DFT results

Task: estimate the r2SCAN meta-GGA result for the (101) surface of CdIn2Sn (space group P4/mmm).
Answer: electron work function 3.89 eV

Q: What does DFT (PBEsol) give for calcium gallium carbide (CaGaC3) (space group #191)?
A: The electron-phonon resistivity at 300 K along the direction of highest conductivity is 11.28 micro-ohm cm, the electrical resistivity anisotropy ratio (max/min) is 8.15, the phonon-limited electrical resistivity at 77 K from the Ziman formula is 2.33 micro-ohm cm, the phonon-limited (1/ρ)(dρ/dT) at T = 300 K is 0.418 % per K, the Drude scattering time τ at 300 K is 21.2 fs and the DFT-PBEsol intraband plasma frequency is 3.80 eV.

Q: What does r2SCAN meta-GGA give for the Co-Ta-Ga compound Co2TaGa (space group #225)?
A: The ΔH_f is -0.37 eV/atom.

Task: estimate the the Bethe-Salpeter equation (on r²SCAN's bands) result for Na3Au2InO4 (space group I222) (gap: G0W0).
Answer: BSE binding energy of the lowest singlet exciton 0.403 eV, splitting between the lowest singlet and the first non-dark singlet 0.000 meV and exciton singlet–triplet splitting 146.0 meV

Task: estimate the HSE06 with spin-orbit coupling result for IrC3O3Cl (space group #28).
Answer: offset of the smallest direct gap above the band gap from the HSE06 hybrid functional with spin-orbit interaction 0.03 eV

Q: What does r2SCAN meta-GGA give for the (041) facet of tantalum molybdenum gallium germanide (Ta8MoGa2Ge) (space group #66)?
A: The surface energy per unit area is 2.26 J/m².

Task: estimate the r²SCAN+DMFT at 600 K with a fixed double counting result for SrLa2Mn3Sn3 (space group P4/nmm) (double counting: fixed, bands: r2scan, kelvin: 600, wavelength: 5000).
Answer: energy gap of the paramagnetic phase in the DMFT optical-response calculation 0.0 eV, R(5000 nm) from DMFT 69 %, DMFT-calculated linear absorption coefficient for 5000 nm light 13.7 per μm, DMFT optical conductivity integrated up to 0.5 eV, normalized to the band-structure value 49 %, DMFT solar absorptance of a flat surface 54 % and visible light transmittance of a 10 nm metal film (DMFT) 32 %

Q: What does revTPSS give for L12 Fe3Ge?
A: The crystal density is 8.64 g cm⁻³ and the N(E_F) is 0.61 per eV per atom.